* H adatom on Rh(111): RPBE//rev-vdW-DF2 (remark: the same calculation in rev-vdW-DF2 missed its lab check) E_form (ref. H2(g)) -0.37 eV